Cs5BiO4F2 (space group Amm2) by r2SCAN+rVV10 -> 2p orbital population per O atom (occupied states) 5.1, centroid of the occupied O 2p PDOS (E_VBM = 0) -0.79 eV, 2p orbital population per F atom (occupied states) 5.8, centroid of the occupied F 2p PDOS (E_VBM = 0) -1.60 eV
Fe6 Ge3 Sc2 (space group No. 189) by r2SCAN -> mean Bader effective charge QB of Sc 1.58 e, mean Bader effective charge QB of Fe -0.02 e, mean Bader effective charge QB of Ge -1.02 e